r2SCAN gives V6CN5 (Amm2) a mean atomic volume of 9.3 Å³ per atom.
PET-MAD-S 1.6 (machine-learned potential) gives Y2Rh4Al3Ga (Amm2) a mean atomic volume of 17.7 Å³ per atom.
PET-OMat-S (machine-learned potential) predicts that IrBiP (P21/c) has a mean atomic volume of 20.3 Å³ per atom.
PBEsol gives Cu2GaAlTe4 (I-42m) a C33 of 79.95 GPa, a C44 of 34.76 GPa, an isotropic Poisson ratio (VRH) of 0.304, a longitudinal wave velocity of the polycrystalline aggregate of 4.012 km s⁻¹, a transverse acoustic velocity v_T in polycrystalline form of 2.128 km s⁻¹ and an elastic-constant Debye temperature T_D of 236.6 K.
PBEsol predicts that BaSr5Si2O10 (Fmm2) has an average high-frequency dielectric constant of 3.604 and a mean long-wavelength refractive index of 1.898.
PBEsol predicts that YNbO4 (yttrium niobate) (P2/c) (pressurized to 7.5 GPa) has a static relative permittivity of 16.7.
PBEsol gives CrIr3 (Pm-3m) a density of states N(E) averaged over approximately E_F ± 0.4 eV of 0.751 states/eV per atom, a spin polarization near the Fermi level of 36.23 % and a max. atomic spin moment m_s of 1.575 Bohr magnetons.
GFN1-xTB (tight binding) predicts that SnGe5C2 (Cmm2) (pressurized to 8 GPa) (remark: doubtful: it relaxed to a cell whose proportions differ from the given one's by over 8%) has a mean atomic volume of 16.1 Å³ per atom.
r²SCAN+rVV10 gives BaSn2F6 (Immm) (remark: doubtful) a directionally averaged hole effective mass (harmonic mean) of 1.875 m₀.
PET-OMat-S (machine-learned potential) gives Pb3STeSe (C2/m) a bulk modulus K of 44 GPa.
r2SCAN predicts that In2Al3P4Sb (R3m) has a lattice parameter along the a axis of 4.089 angstrom, a c of 50.26 angstrom, a crystal density of 3.808 g/cc and a mean nearest-neighbor separation of 2.455 angstrom.
r2SCAN predicts that Mg5Gd (P2/m) (remark: doubtful: it relaxed to a cell whose proportions differ from the given one's by over 8%) has a mean atomic volume of 24.5 Å³ per atom.
PET-OMat-S (machine-learned potential) gives Ge5Si2C (Cmm2) (pressurized to 16 GPa) a minimum optical phonon frequency ω_min at the Γ point (imaginary modes negative) of 70.11 cm^-1.
HSE06+D3 gives SnF3 (C2/m) a calculated band gap of 1.35 eV.
r2SCAN gives Ta4TiW5 (P4/mmm) a mean atomic volume of 16.6 Å³ per atom.
PBEsol predicts that FeMn3B2 (Fmm2) (+2% (001) biaxial strain, out-of-plane dimension fixed) has a density of states N(E) averaged over approximately E_F ± 0.2 eV of 1.145 states/eV per atom, a ΔE vs. the undeformed cell of 15.29 meV atom⁻¹ and a ⟨σ_∥⟩ (tension positive) of 13.49 GPa.
rVV10 gives β-krypton difluoride (pressurized to 0.5 GPa) a minimum optical phonon frequency ω_min at the Γ point (imaginary modes negative) of 43.66 cm^-1.
PBEsol predicts that CsRbCaBr4 (I4mm) (fixed CsRbCaCl4 cell) (remark: without LO-TO splitting) has a maximum zone-center phonon frequency (no LO-TO splitting) of 310 cm^-1.
r²SCAN+rVV10 predicts that SnFBr (C2/m) (pressurized to 2 GPa) has a mean atomic volume of 21.3 Å³ per atom.
PBEsol gives BaCuSi (P63/mmc) a c-axis resistivity scaling figure of merit (ρ_0λ) of 30.11 10⁻¹⁶ Ω m².
AM05 gives KNS3 (R3m) a calculated band gap of 0.00 eV.
vdW-DF3-opt1 predicts that YPd2Al (P63/mmc) (at 9 GPa) has a density of states N(E) averaged over approximately E_F ± 0.2 eV of 0.526 states/eV per atom.
r2SCAN predicts that MoCo (P4/mmm) (+2% biaxial strain in the (001) plane, other dimensions held) has a minimum optical phonon frequency ω_min at the Γ point (imaginary modes negative) of 162.8 cm^-1.
PBEsol+DMFT predicts that WMo2S5Te (Cm) has a largest local d moment surviving at long times in the paramagnet of 0.000 Bohr magnetons and a maximum equal-time d-shell moment of 1.738 Bohr magnetons.